With DFT-r2SCAN, we obtain for the Au-Zn-Al compound Au5Zn2Al2 (space group C2/m, no. 12) an elastic constant (C46) of -17.0 GPa. With r2SCAN+rVV10, we obtain for La8SiP3Cl4 (space group R-3m, no. 166) a reflectance (450 nm) of 19 %, a reflectance (550 nm) of 19 %, a reflectance (633 nm) of 26 % and a reflectance (650 nm) of 30 %. Calculations on the Ta-Pd-Pt compound TaPd2Pt4 (space group C2/m, no. 12) with DFT-r2SCAN yield a mean Bader charge (Ta) of 1.79 e, a mean Bader charge (Pd) of -0.22 e and a mean Bader charge (Pt) of -0.34 e. Calculations on LiBiHg2S4 (lithium bismuth mercury sulfide) (space group I-42m, no. 121) with r2SCAN+rVV10 yield a band centre from the valence band top (filled shells, S 3p) of -2.59 eV. Calculations on H4N2SO2 (space group Fdd2, no. 43) with r2SCAN+rVV10 yield an elastic constant (C11) of 49.1 GPa, an elastic constant (C12) of 16.8 GPa, an elastic constant (C13) of 11.7 GPa, an elastic constant (C22) of 39.3 GPa, an elastic constant (C23) of 16.2 GPa and an elastic constant (C33) of 27.5 GPa. Calculations on LiFeGeO4 (space group Imma) with r2SCAN+U yield an electron mass (along b) of 1.0 m_e, an electron mass (along a) of 21 m_e and an electron mass (along c) of 29 m_e. With DFT-r2SCAN, we obtain for Ir2CoGa (space group P4/mmm) a wavelength (dip in reflectance) of 600 nm and a reflectance (dip in reflectance) of 52 %. With DFT-r2SCAN, we obtain for Ag3ZnF7 (silver zinc fluoride) (space group Cm, no. 8) a mean Bader charge (Ag) of 1.12 e, a mean Bader charge (Zn) of 1.51 e and a mean Bader charge (F) of -0.70 e. With r2SCAN+rVV10, we obtain for K2CdI4 (potassium cadmium iodide) (space group P2_1/m, no. 11) an electrons per atom (filled shells, K 3p) of 6.0, a band centre from the valence band top (filled shells, K 3p) of -12.91 eV, an electrons per atom (filled shells, Cd 4d) of 10, a band centre from the valence band top (filled shells, Cd 4d) of -7.66 eV, an electrons per atom (filled shells, I 5p) of 5.6 and a band centre from the valence band top (filled shells, I 5p) of -1.16 eV. Calculations on WPt2Au (space group P4/mmm) with DFT-r2SCAN yield a states at Fermi level with spin-orbit coupling of 0.47 per eV per atom. Calculations on Ca2PaN3 (calcium protactinium nitride) (space group Immm, no. 71) with r2SCAN shifted to the HSE06 gap yield a calculated onset above band gap of 0.40 eV, an onset of direct absorption at 10 per μm of 3.48 eV, a direct absorption at 589 nm of 0.00 per μm and an efficiency of an ideal solar cell 0.5 μm thick by direct absorption of 8.3 %. With r2SCAN+U, we obtain for CuAs2O6 (space group C2/m, no. 12) an electrons per atom (filled shells, Cu 3d) of 9.1, a band centre from the valence band top (filled shells, Cu 3d) of -3.29 eV, an electrons per atom (filled shells, As 4s) of 0.7, a band centre from the valence band top (filled shells, As 4s) of -9.74 eV, an electrons per atom (filled shells, As 4p) of 1.2 and a band centre from the valence band top (filled shells, As 4p) of -5.61 eV. Calculations on Ti4Rh2N (titanium rhodium nitride) (space group Fd-3m, no. 227) with DFT-r2SCAN yield a field gradient Vzz (Rh) of 0.38 ×10²¹ V/m², a field gradient's asymmetry (Rh) of 0.00, a field gradient Vzz (N) of 0.42 ×10²¹ V/m², a field gradient's asymmetry (N) of 0.00, a quadrupole coupling size (N) of 0.207 MHz and a highest NQR line (N) of 0.156 MHz. With DFT-r2SCAN, we obtain for the Zr-Ag-In compound ZrAgIn (space group P6_3/mmc, no. 194) a resistivity times mean free path along worst axis of 30.9 ×10⁻¹⁶ Ω m². Calculations on the Y-Pd-Cu compound YPdCu4 (space group F-43m, no. 216) with DFT-r2SCAN yield a reflectance (450 nm) of 56 %, a reflectance (550 nm) of 50 %, a reflectance (633 nm) of 50 % and a reflectance (650 nm) of 50 %. With DFT-r2SCAN, we obtain for the Mg-Ti compound Mg2Ti (space group P-3m1, no. 164) a largest spin moment within a sphere of 0.34 μB.